Simulation summary

Compound	Space group	System	Theory	Remark	Result
gaseous WO2(OMe)2	-	name: dimethoxodioxotungsten	binary-encounter-Bethe (BEB) theory on Hartree-Fock orbitals with an ωB97M-V threshold	not checked against measurements; Hartree-Fock's electronic state may differ from DFT's	Maxwell-averaged electron ionisation rate coefficient ⟨σv⟩ at Te = 2 eV 1.2e-16 m³/s; Maxwell-averaged electron ionisation rate coefficient ⟨σv⟩ at Te = 3 eV 1.3e-15 m³/s; Maxwell-averaged electron ionisation rate coefficient ⟨σv⟩ at Te = 5 eV 1.1e-14 m³/s; Maxwell-averaged electron ionisation rate coefficient ⟨σv⟩ at Te = 10 eV 7.5e-14 m³/s
reaction RhCp(CO)2(g) + 5 NH3(g) → Rh(s) + 5 HCN(g) + 2 CO(g) + 15/2 H2(g)	-	-	ωB97M(2) with measured sublimation enthalpies	the same calculation in ωB97M-V missed its lab check	enthalpy of reaction at 298 K 9.06 eV
amorphous InGaZnO4 quenched at 3 K/ps	-	O atom (bonded to 1 In, 1 Ga and 1 Zn at 1.82 to 2.11 Å), quenched structure 4, no defects	r²SCAN with semicore states	such values missed their lab check; a learned potential made the glass; the sign means little, as η is near 1	¹⁷O quadrupolar coupling constant C_Q 3.86 MHz
near-interfacial V_O in an amorphous Hf0.5Zr0.5O2/SiO2 bilayer, both layers amorphous	-	d = 2.7 Å from interface 1 into a-Hf0.5Zr0.5O2, first shell 2 Hf / 1 Zr	TASK	one site in one model; the glass itself may hold the carrier; includes a wider rearrangement of the stack; not converged with the cell's size; a lower structure may be missing; the same calculation in HSE06 missed its lab check	(+2/0) charge transition level above the VBM of amorphous Hf0.5Zr0.5O2 4.19 eV
α-alumina	-	H_{i}-Ga_{Al} pair, charge +1, C1 symmetry, local vibrational mode: the 2nd highest of 3, a bend or wag of H across its bond to O	RPBE at r²SCAN's lattice	-	harmonic wavenumber 1252 1/cm
wurtzite GaN	P63mc	Co on Ga's site, charge -1, spin 3/2, about C3v symmetry, nucleus: N with 3 Ga at 1.91 Å and 1 Co at 2.03 Å, 2.03 Å from the atom with the most spin, mean of 4 alike	HSE06	-	principal component of A(¹⁴N) with the smallest absolute value 3.71 MHz; intermediate-magnitude principal value of the ¹⁴N hyperfine tensor 3.84 MHz; largest-magnitude principal component of the nitrogen-14 hyperfine interaction 6.26 MHz; core spin-polarisation contribution to the ¹⁴N Fermi contact term -0.77 MHz
rutile germanium dioxide	P42/mnm, tetragonal	N_{O} defect, direction-averaged, q = -1, n_def = 1e20 cm⁻³, carrier-phonon scattering not included	r²SCAN + T-matrix and Boltzmann transport	this method missed its lab check on dopants that give free carriers; the defect's scattering is probably a little low	lattice thermal conductivity κL at 200 K 89.4 W m⁻¹ K⁻¹; lattice thermal conductivity κL at 400 K 35.9 W m⁻¹ K⁻¹; lattice thermal conductivity κL at 600 K 22.5 W m⁻¹ K⁻¹
CH2CHCH adsorbed on Si-terminated MnP-type RhSi(011) (axes b < a < c)	-	-	rev-vdW-DF2	-	q_Bader(ads) -1.27 e; adsorption-induced work function change at a coverage of one adsorbate per 1.58 nm² -0.20 eV; top harmonic vibrational frequency of the adsorbed species 3042 1/cm